Simulation summary

r²SCAN, from the optical spectrum run on hexagonal Li3Sn3Ge2 in #193 finished: intraband plasma frequency = 6.16 eV
r²SCAN, from the optical spectrum run on trigonal Li2Zr3N4 in #164 finished: intraband plasma frequency = 2.14 eV
r²SCAN, from the optical spectrum run on Ca3Sc4O8 in C2/m finished: intraband plasma frequency = 2.75 eV
r²SCAN, from the optical spectrum run on tetragonal BaSr8La3O12 in #123 finished: intraband plasma frequency = 3.54 eV
r²SCAN, from the optical spectrum run on VRuIr6 in Pm-3m, wavelength: 633, thickness: 10 finished: intraband plasma frequency = 5.25 eV
r²SCAN, from the optical spectrum run on tetragonal SrMgCoH6 in #129 finished: intraband plasma frequency = 1.97 eV
r²SCAN, from the optical spectrum run on Hg3In2 in I-43d finished: intraband plasma frequency = 3.92 eV
r²SCAN, from the optical spectrum run on cubic Sc2RuAl in #225 finished: intraband plasma frequency = 4.35 eV
r²SCAN, from the optical spectrum run on tetragonal Rb4K2O in #139 finished: intraband plasma frequency = 2.61 eV
r²SCAN+rVV10, from the optical spectrum run on cubic YMg3Pd4GeSb3 in #215 finished: intraband plasma frequency = 4.16 eV
r²SCAN, from the optical spectrum run on cubic La3CCl3 in #214 finished: intraband plasma frequency = 1.66 eV
r²SCAN, from the optical spectrum run on cubic Ba2Bi3 in #220 finished: intraband plasma frequency = 1.42 eV
r²SCAN, from the optical spectrum run on orthorhombic WRe8C in #31, wavelength: 633, thickness: 10 finished: intraband plasma frequency = 4.62 eV
r²SCAN+rVV10, from the optical spectrum run on orthorhombic CaSn2S4 in #65 finished: intraband plasma frequency = 4.39 eV
PBEsol, from the optical spectrum run on Ca5Sm2Rh in C2/m, wavelength: 633, thickness: 10 finished: intraband plasma frequency = 2.17 eV
r²SCAN, from the optical spectrum run on rhombohedral LiMoO3 in #161 finished: intraband plasma frequency = 4.59 eV
r²SCAN, from the optical spectrum run on cubic CaNd3Te4 in #221 finished: intraband plasma frequency = 4.89 eV
r²SCAN, from the optical spectrum run on tetragonal Ca4TlPb3 in #123 finished: intraband plasma frequency = 6.22 eV
r²SCAN, from the optical spectrum run on tetragonal MgTaN2 in #141 finished: intraband plasma frequency = 5.55 eV
r²SCAN, from the optical spectrum run on Y2Mn3Fe in R-3m, wavelength: 633, thickness: 10 finished: intraband plasma frequency = 1.64 eV
r²SCAN, from the optical spectrum run on cubic AlTa3N4 in #221 finished: intraband plasma frequency = 8.96 eV
r²SCAN, from the optical spectrum run on hexagonal HgTaS2 in #194, wavelength: 633, thickness: 10 finished: intraband plasma frequency = 3.10 eV
r²SCAN, from the optical spectrum run on LiCuMn5Te8 in P3m1, wavelength: 633, thickness: 10 finished: intraband plasma frequency = 1.76 eV
r²SCAN+rVV10, from the optical spectrum run on tetragonal GaSn2Bi in #122 finished: intraband plasma frequency = 1.54 eV